ZrSiO4 in R-3m / mBJ / calculated smallest direct gap: 2.747 eV
Ge₂BiSbTe₅ in Cm, #8, ε_biax = -1.5% in the (001) plane / r2SCAN / volume: 32.1 Å³ per atom
ZrMoC₂ in P4/mmm, #123, ε_biax = +0.75% in the (001) plane / PBEsol (remark: doubtful) / energy relative to the unstrained cell: 2.449 meV/atom
Co₂GeSi in P2₁, #4, ε_biax = +0.5% in the (001) plane / SevenNet-0 (machine-learned potential) / energy relative to the unstrained cell: 0.423 meV/atom / mean in-plane stress, positive in tension: 1.150 GPa
Pb₃ZrTi₂O₉ in Cm, #8 / SevenNet-l3i5+D3(BJ) (machine-learned potential) / formation energy: -2.40 eV per atom
Ge₂Y₂Te₅ in P-3m1, #164, -1% [1-100] uniaxial strain / rev-vdW-DF2 / mean electron effective mass: 0.23 electron masses
Ge₃Cd₃STe₅ in Pmmm, #47 / PBE / volume: 26.6 Å³ per atom
ZrPtSi₄ in Amm2, #38, under 12 GPa / PBEsol / volume: 14.1 Å³ per atom
WReO₆ in P4/mmm, #123, ε_biax = -3.6% in the (001) plane / PBE / lattice constant a: 3.663 Å / lattice constant c: 7.646 Å / density: 7.544 g/cm³ / mean distance to the nearest neighbour: 1.844 Å / longest distance from O to its first shell of neighbours: 1.939 Å / strain normal to the (001) plane: 0.585 %
zinc-blende ZnSe, ε_biax = +3% in the (001) plane / PBEsol / density: 5.259 g/cm³ / mean distance to the nearest neighbour: 2.458 Å / shortest distance from Zn to its first shell of neighbours: 2.458 Å / longest distance from Zn to its first shell of neighbours: 2.458 Å / strain normal to the (001) plane: -3.700 % [lab value: unstrained ZnSe (F-43m): density 5.27 g/cm³ (Irtran 4)]
ZrTi₃Si₄ in Pm, #6 / PET-OMAD-S (machine-learned potential) / bulk modulus: 143 GPa
Mg₆ZnO₇ in C2/m, #12, ε_biax = -1% in the (100) plane / PBEsol (remark: doubtful) / hole mass (harmonic mean over directions): 1.307 m_e